Simulation summary

* NiAl2GeO6 in R3, along: 0 0 1: r2SCAN+U ideal strength under tension parallel to c 38.1 GPa, critical tensile strain ε_c at peak stress 14 %
* NbOsIr in I41/amd, along: 0 0 1: r2SCAN ideal strength under tension parallel to c 43.2 GPa, critical tensile strain ε_c at peak stress 18 %
* Nb2O3 in P4/m, along: 0 0 1: r2SCAN ideal strength under tension parallel to c 56.5 GPa, critical tensile strain ε_c at peak stress 20 %
* HfN in P6_3/mmc, along: 0 0 1: r2SCAN ideal strength under tension parallel to c 101.6 GPa, critical tensile strain ε_c at peak stress 36 %